First-principles data

Q: What does a model fitted to full electron-phonon transport (PBEsol, on bands fitted to HSE06's) give for Cu2O in Pn-3m (carriers: electrons)?
A: The peak n-type power factor (PF) is 33 μW/(cm K²).

Task: estimate the a model fitted to full electron-phonon transport (PBEsol, on bands fitted to HSE06's) result for ErTeI in Pmmn.
Answer: peak n-type power factor (PF) 6 μW/(cm K²)